Calculated properties

r²SCAN+U run on brannerite-type zinc metavanadate finished: electronic permittivity = 5.32, lowest optical vibration = 72 cm⁻¹, highest vibration at Γ, with the longitudinal shift = 985 cm⁻¹, largest principal refractive index = 2.43, largest principal Born charge of V = 6.51 e